Computed values

PtClBr, two-dimensional structure, two layers, turned 180°, Br over Pt
functional: PBE+D3(BJ)
lattice parameter along the a axis: 3.769 angstrom
mean nearest-neighbour (NN) spacing: 2.566 angstrom
height difference Δz between the highest and lowest atoms: 8.195 angstrom
distance between the centres of the two layers: 5.432 angstrom